WC in No. 187, freestanding (0001) thin film (t = 0.71 nm), 5 atomic layers, both faces W-terminated, with 6.8 O atoms/nm² adsorbed in an ordered layer on the top face, 300 K, current along [11-20]
functional: PBEsol on rescaled r²SCAN geometries
remark: not checked against measurements
ballistic conductance divided by width (G<sub>b</sub>/W): 4.49 G₀/nm
conductance per unit cross-section in the ballistic limit: 0.493 ×10¹⁵ S/m²
bulk-normalized ballistic conductance per area: 1.62
CRTA conductivity divided by the bulk value at identical τ: 1.46
ballistic conductance ratio G/G<sub>clean</sub> (same crystallographic direction): 0.780

Ta<sub>2</sub>Si in No. 140, freestanding (110) thin film (t = 0.29 nm), 3 atomic layers, both faces Ta-terminated and cut 0.75 Å above the next Si layer, 300 K, current along [001]
functional: PBEsol on rescaled r²SCAN geometries
remark: not checked against measurements; the relaxation wasn't fully converged; functionals differ widely on its moments
ballistic conductance divided by width (G<sub>b</sub>/W): 4.48 G₀/nm
conductance per unit cross-section in the ballistic limit: 1.20 ×10¹⁵ S/m²
bulk-normalized ballistic conductance per area: 2.39
CRTA conductivity divided by the bulk value at identical τ: 2.14

Cu2Al3 in P-3m1, free-standing 2.91 nm thick (10-10) film, 25 atomic layers, both faces Al-terminated, 300 K, current along [0001]
functional: r²SCAN
remark: not checked against measurements
ballistic conductance per unit width at E − E<sub>F</sub> = -0.2 eV: 14.6 G₀/nm
ballistic conductance per unit width at E − E<sub>F</sub> = -0.1 eV: 13.0 G₀/nm
ballistic conductance per unit width at E − E<sub>F</sub> = +0.1 eV: 13.0 G₀/nm
ballistic conductance per unit width at E − E<sub>F</sub> = +0.2 eV: 11.9 G₀/nm

AlNb<sub>3</sub> in No. 223, freestanding (100) thin film (t = 0.2 nm), 1 atomic layer, both faces Al/Nb-terminated, 300 K, current along the more conductive in-plane <100> axis
functional: r²SCAN
remark: not checked against measurements; magnetic here, unlike the bulk, perhaps spuriously; functionals differ widely on its moments; another spin state competes
ballistic conductance divided by width (G<sub>b</sub>/W): 2.67 G₀/nm
conductance per unit cross-section in the ballistic limit: 1.06 ×10¹⁵ S/m²
bulk-normalized ballistic conductance per area: 1.10
CRTA conductivity divided by the bulk value at identical τ: 3.85
majority-spin ballistic conductance fraction G<sub>maj</sub>/(G<sub>maj</sub> + G<sub>min</sub>): 62 %

OsSi in Pm-3m, free-standing 0.76 nm thick (111) film, 9 atomic layers, both faces Si-terminated, 300 K, current along [10-1]
functional: PBEsol + non-self-consistent spin-orbit coupling on rescaled r²SCAN geometries
remark: not checked against measurements
ballistic conductance per unit width at E − E<sub>F</sub> = -0.2 eV: 7.06 G₀/nm
ballistic conductance per unit width at E − E<sub>F</sub> = -0.1 eV: 6.63 G₀/nm
ballistic conductance per unit width at E − E<sub>F</sub> = +0.1 eV: 4.72 G₀/nm
ballistic conductance per unit width at E − E<sub>F</sub> = +0.2 eV: 4.14 G₀/nm

CoSi<sub>2</sub> in No. 225, freestanding (110) thin film (t = 1.13 nm), 6 atomic layers, with 5 H atoms/nm² adsorbed in an ordered layer on the top face, 300 K, current along [1-10]
functional: RPBE on rescaled r²SCAN geometries
remark: not checked against measurements
ballistic conductance per unit width at E − E<sub>F</sub> = -0.2 eV: 8.02 G₀/nm
ballistic conductance per unit width at E − E<sub>F</sub> = -0.1 eV: 8.96 G₀/nm
ballistic conductance per unit width at E − E<sub>F</sub> = +0.1 eV: 9.58 G₀/nm
ballistic conductance per unit width at E − E<sub>F</sub> = +0.2 eV: 8.50 G₀/nm

Pt2Al3 in P-3m1, free-standing 1.9 nm thick (10-10) film, 16 atomic layers, both faces Al-terminated, 300 K, current along [1-210]
functional: PBEsol + non-self-consistent spin-orbit coupling on rescaled r²SCAN geometries
remark: not checked against measurements
ballistic conductance per unit width at E − E<sub>F</sub> = -0.2 eV: 10.8 G₀/nm
ballistic conductance per unit width at E − E<sub>F</sub> = -0.1 eV: 10.1 G₀/nm
ballistic conductance per unit width at E − E<sub>F</sub> = +0.1 eV: 8.77 G₀/nm
ballistic conductance per unit width at E − E<sub>F</sub> = +0.2 eV: 8.57 G₀/nm

WSi<sub>2</sub> in No. 139, freestanding (110) thin film (t = 1.14 nm), 5 atomic layers, with 5.6 H atoms/nm² adsorbed in an ordered layer on the top face, 300 K, current along [1-1-1]
functional: r²SCAN
remark: not checked against measurements
ballistic conductance divided by width (G<sub>b</sub>/W): 5.76 G₀/nm
conductance per unit cross-section in the ballistic limit: 0.393 ×10¹⁵ S/m²
bulk-normalized ballistic conductance per area: 2.58
CRTA conductivity divided by the bulk value at identical τ: 1.43
ballistic conductance ratio G/G<sub>clean</sub> (same crystallographic direction): 0.976